First-principles data

Task: estimate the RPBE+D4 result for F diffusion along the coincidence interface of Rh(111) with two sheets of graphene (matched at 13:16 surface cells, rotated by 13.9°, graphene strained by -1.6% and -1.6%) (remark: the same calculation in r2SCAN missed its lab check; an idealized interface; its electronic state is unsure; its dispersion energy is unsure).
Answer: activation energy for migration of interstitial F along [-101] 0.45 eV and activation energy for migration of interstitial F along [1-21] 0.45 eV